At the r²SCAN level, a Ga atom (bonded to 4 O; 2.80 Å from the defect) at interstitial H (charge +1; as a hydroxyl; nearest metals In at 2.6 Å, In at 2.6 Å, In at 2.7 Å, Ga at 2.8 Å and Ga at 2.8 Å) in low-density a-InGaZnO4 model with ρ = 5.53 g·cm⁻³ (remark: such values missed their lab check; a learned potential made the glass; includes a lasting rearrangement of the glass) shows a nuclear quadrupole coupling constant C_Q of ⁷¹Ga of -14.9 MHz and a ηQ of 0.31.